Computed values

PBEsol predicts that tetragonal IrPtSi2 (iridium platinum silicide) [P4/mmm] has a density of 13.53 g/cc, an average distance from each atom to its closest neighbor of 2.602 Å, a lattice parameter a of 2.894 Å, a c-axis length of 6.501 Å and a mean distance d_avg of the 12 nearest atoms from the Si site of 2.707 Å.